Computed values

DFT-PBEsol gives ZrSi6C3Ge4 (space group Cm, no. 8) a volumetric mass density of 4.605 g/cm3, a mean NN distance of 2.127 Å, a lattice parameter a of 10.94 Å, a length of lattice vector b of 3.065 Å, a unit-cell parameter c of 12.62 Å and a β (conventional cell) of 92.68 °. LAK predicts that Hf2Ti2MoIr3 (space group I-4m2, no. 119) (remark: doubtful: it includes the strain energy of another functional's geometry) has a formation energy from the elements of -0.9 eV/atom. DFT-HSE06 gives Ni3AgCu2Sb2 (space group R3m, no. 160) a computed E_gap of 0.0 eV. evGW@r2SCAN predicts that La2CdPtO6 (space group R-3, no. 148) (+1.2% [1-100] uniaxial strain) has a computed E_gap of 4.1 eV. DFT-PBEsol gives NpOSe (space group P4/nmm, no. 129) (+2.4% [100] uniaxial strain) a maximum local spin moment of 3.190 Bohr magnetons, an E(ε) − E(0) of 4.382 meV atom⁻¹ and an applied uniaxial stress (σ > 0 for tension) of 3.671 GPa. PET-OMAD-S (machine-learned potential) gives TaV5Rh2 (space group P-4m2, no. 115) a mean atomic volume of 14 A^3/atom. DFT (LDA) predicts that TiAu2 (space group I4/mmm, no. 139) (strained +3.6% in shear between [100] and [001]) has a density of states N(E) averaged over approximately EF ± 0.2 eV of 0.719 states/eV per atom, a ⟨vF⟩ of 1.607 10⁵ m/s and a maximum local spin moment of 0.000 Bohr magnetons. DFT-HSE06 predicts that HfAl12 (space group Fm-3m) has a computed E_gap of 0.0 eV. rev-vdW-DF2 gives MgPSe3 (space group R-3, no. 148) a formation energy from the elements of -0.6 eV/atom. DFT-r2SCAN predicts that Pd5CuCd4 (space group P4/mmm) (+4.5% uniaxial strain along [110], other dimensions held) has a mean NN distance of 2.756 Å, a minimum first-shell coordination distance d_min of Pd of 2.599 Å and a longest Pd bond length in the first coordination shell of 3.119 Å. vdW-DF-cx predicts that Ba2SrI6 (space group P-62m, no. 189) (-0.8% [11-20] uniaxial strain) has a mean atomic volume of 39 A^3/atom. DFT-r2SCAN predicts that Ni3Al5 (space group Cmmm, no. 65) has a density of states N(E) averaged over approximately EF ± 0.4 eV of 0.277 states/eV per atom. DFT (LDA) predicts that C2N2O6Se2 (space group C2/c, no. 15) (remark: doubtful) has a mh* (harmonic average over directions) of 4.963 m0. HSEsol gives Fe9Al2Ga (space group C2/m, no. 12) (C2/m-type ordering) (remark: doubtful: it includes the strain energy of another functional's geometry) a total energy with respect to the Immm-ordered phase of -1.092 meV atom⁻¹. DFT-HSE06 predicts that Cd3MgS2Se2 (space group Cmmm, no. 65) (ε = +1% along [010], all other strain components zero) has a computed lowest direct bandgap of 0.542 eV. DFT-r2SCAN gives LiTiIrSn (space group F-43m) a lowest optical-branch frequency at the BZ center (negative for an imaginary mode) of 167.8 cm^-1. DFT-r2SCAN predicts that Ca2BiNbO6 (space group C2/m, no. 12) (-1% [010] uniaxial strain) has a mean atomic volume of 14 A^3/atom. DFT (LDA) gives Mo2In2C (space group P63/mmc, no. 194) a density of states N(E) averaged over approximately EF ± 0.2 eV of 0.534 states/eV per atom. DFT-r2SCAN predicts that SrPd2In (space group Pmma, no. 51) (+2% biaxial strain parallel to (001)) has a lattice parameter a of 5.772 Å, a length of lattice vector b of 4.558 Å, a unit-cell parameter c of 7.107 Å, a volumetric mass density of 7.376 g/cm3, a mean NN distance of 2.793 Å and a minimum first-shell coordination distance d_min of Pd of 2.684 Å. WC predicts that Pb2Hf2ZrO8 (space group C2/m, no. 12) (external pressure of 15 GPa) has a mh* (harmonic average over directions) of 0.734 m0. EV93 predicts that La4AsPTe2 (space group Pmm2, no. 25) (-2% biaxial strain parallel to (001)) has a computed E_gap of 0.0 eV. DFT-r2SCAN gives VWZn (space group P3m1, no. 156) a density of states N(E) averaged over approximately EF ± 0.2 eV of 0.726 states/eV per atom and a ⟨vF⟩ of 3.130 10⁵ m/s. PBEsol+SOC predicts that anti-ThCr2Si2-type Dy2BiO2 (external pressure of 5 GPa) has a density of states N(E) averaged over approximately EF ± 0.2 eV of 2.236 states/eV per atom, a maximum local spin moment of 4.665 Bohr magnetons and a largest magnitude of the atomic orbital moment μL of 2.846 Bohr magnetons. mBJ gives AcCuF6 (space group R-3m, no. 166) (remark: not the ground state) a maximum local spin moment of 1.292 Bohr magnetons.